Computed values

vapor-phase conversion of WCl6 and GeH3 into WCl5 and GeH3Cl by an abstraction mechanism by ωB97X-D3(BJ) => reaction entropy at 298 K and 1 bar 25.4 J/(mol K), zero-point contribution to the reaction enthalpy 7.7 kJ/mol
gas-phase reaction Hf(CH3)2Cp2 + SiH3OH → Hf(OSiH3)(CH3)2Cp + CpH, second reactant: a molecular model of a lone silanol, in its smallest model; surface modeled: silica by ωB97X-D3(BJ) => reaction entropy at 298 K and 1 bar 40.8 J/(mol K)
gas-phase protolysis Ru(CH2CHCH2)2(cod) + CH3OH → Ru(CH2CHCH2)(CH3O)(cod) + CH3CHCH2, cod: 1,5-cyclooctadiene by ωB97X-D3(BJ) => reaction entropy at 298 K and 1 bar 27.4 J/(mol K), zero-point contribution to the reaction enthalpy -9.0 kJ/mol
gas-phase reaction LaCp2Br → LaCp2 + Br by PBE0-D3(BJ) (remark: not checked against measurements) => reaction entropy at 298 K and 1 bar 132 J/(mol K)